Computed values

slab of orthorhombic Hf₀.₅Zr₀.₅O₂ between the (001) faces of two tungsten electrodes, with a further 6.0 O atoms per square nanometre, W atom (bonded to 1 H at 1.84 Å and 11 W at 2.67 to 3.19 Å; bonded to the added H; 3.2 Å into the electrode from the electrode's outer plane that the polarization points away from) at interstitial H (3.1 Å into the electrode from the electrode's outer plane that the polarization points away from) in a stack / r²SCAN ΔSCF (remark: atoms' shifts narrowly missed their lab check; one small model of the interface; the stack has a lower, rebuilt form) / W 4f7/2 CEBE (zero at EF, scale calibrated to one measured line): 31.03 eV / W 4f core-level shift relative to the mean binding energy inside the defect-free electrode: 0.05 eV
W(110)-(2×1)-O (θ = 1/2, 3-fold hollow sites), surface W atom (bonded to H, O and 10 W, and to O of the adsorbate; 1.1 Å below the adsorbate-free surface's top heavy atom) beside the adsorbed product of the step MeOH → OMe* + H* (MeOH dissociates at a bond to H), coverage 0.88 per nm² / RPBE ΔSCF on r²SCAN+rVV10 geometries (remark: its lab check passed, but had no case like this; the product may have lower forms) / binding energy of the W 4f7/2 photoemission line (zero at the Fermi level, calibrated using one measured line): 31.73 eV / W 4f7/2 core-level shift with respect to the substrate line: 0.34 eV
AlN(10-10), with one NH2 on each top Al and one H on each top N, W atom (bonded to 6 F, and to N of the surface) of intact adsorbed WF6, coverage 1.08 per nm² / r²SCAN ΔSCF on r²SCAN+rVV10 geometries (remark: its lab check passed, but had no case like this; its calibration, in a metal, may not carry over; at best metastable, as a reacted form is lower; a bond of the surface opens; less sure, as electrons probably drifted into a level that the hole pulls down; less sure for a transition metal in a compound) / W 4f7/2 core-level binding energy (CLBE, from the surface's pre-adsorption vacuum level, aligned to one measured peak): 40.51 eV
bare amorphous Al2O3, W atom (in F5W; bonded to 5 F, and to 2 O of the surface) of reacted WF6 (split into F5W (on Al and O) and F (on Al)), coverage 0.90 per nm² / r²SCAN ΔSCF on r²SCAN+rVV10 geometries (remark: its lab check passed, but had no case like this; one small patch, and a learned potential made the glass; its calibration, in a metal, may not carry over; other products may be lower; less sure, as electrons probably drifted into a level that the hole pulls down; functionals disagree widely; less sure for a transition metal in a compound) / W 4f7/2 core-level binding energy (CLBE, from the surface's pre-adsorption vacuum level, aligned to one measured peak): 43.27 eV
α-cristobalite SiO2(101) with 4.9 single silanols per nm², W atom (in C5O5W; bonded to 5 C, and to O of the surface) of the adsorbed product of the step W(CO)6 → W(CO)5* + CO, coverage 0.61 per nm² / PBEsol ΔSCF on r²SCAN+rVV10 geometries (remark: its lab check passed, but had no case like this; its calibration, in a metal, may not carry over; the product may have lower forms; less sure for a transition metal in a compound) / W 4f7/2 core-level binding energy (CLBE, from the surface's pre-adsorption vacuum level, aligned to one measured peak): 37.09 eV
W/a-Al₂O₃/W junction with (110)-oriented electrodes, W atom (bonded to 1 O at 2.16 Å, 8 W at 2.62 to 3.22 Å and 1 Al at 3.06 Å; in the electrode's outer plane) in a stack / r²SCAN ΔSCF (remark: atoms' shifts narrowly missed their lab check; one small model of the interface; the stack has a lower, rebuilt form) / W 4f7/2 CEBE (zero at EF, scale calibrated to one measured line): 31.16 eV / shift in W 4f binding energy from its average over the electrode's interior tungsten atoms: 0.06 eV
bare (110)-oriented molybdenum surface, W atom (in Cl2W; bonded to 2 Cl, and to 4 Mo of the surface) of reacted WCl6 (split into Cl2W (on Mo) and 4 × Cl (on Mo)), coverage 0.89 per nm² / RPBE ΔSCF on r²SCAN+rVV10 geometries (remark: its lab check passed, but had no case like this; its calibration, in a metal, may not carry over; other products may be lower; less sure for a transition metal in a compound) / binding energy of the W 4f7/2 photoemission line (zero at the Fermi level, calibrated using one measured line): 31.16 eV
adsorbate-free β-Si₃N₄(0001), W atom (in F3W; bonded to 3 F, and to 3 N of the surface) of the adsorbed product of the step WF5* → WF4* + F* (earlier: WF6 dissociates at its bond to F), coverage 0.67 per nm² / HSE06 ΔSCF on r²SCAN+rVV10 geometries (remark: its lab check passed, but had no case like this; the surface is metastable, as it has a lower form; its calibration, in a metal, may not carry over; the product may have lower forms; less sure, as electrons probably drifted into a level that the hole pulls down; less sure for a transition metal in a compound) / W 4f7/2 core-level binding energy (CLBE, from the surface's pre-adsorption vacuum level, aligned to one measured peak): 41.32 eV
GaAs(110) with coadsorbed OH and H, one on each first-layer Ga and As atom, respectively, W atom (in F5W; bonded to 5 F, and to O of the surface) of the adsorbed product of the step O-H* + WF6 → O-WF5* + HF, coverage 0.74 per nm² / r²SCAN ΔSCF on r²SCAN+rVV10 geometries (remark: its lab check passed, but had no case like this; the surface is metastable, as it has a lower form; its calibration, in a metal, may not carry over; the product may have lower forms; less sure, as electrons probably drifted into a level that the hole pulls down; functionals disagree widely; less sure for a transition metal in a compound) / W 4f7/2 core-level binding energy (CLBE, from the surface's pre-adsorption vacuum level, aligned to one measured peak): 41.11 eV
bare (111)-oriented copper surface, W atom (bonded to 4 N) of intact adsorbed W(NtBu)2(NMe2)2, coverage 0.67 per nm² / PBEsol ΔSCF on r²SCAN+rVV10 geometries (remark: its lab check passed, but had no case like this; its calibration, in a metal, may not carry over; less sure for a transition metal in a compound) / binding energy of the W 4f7/2 photoemission line (zero at the Fermi level, calibrated using one measured line): 32.95 eV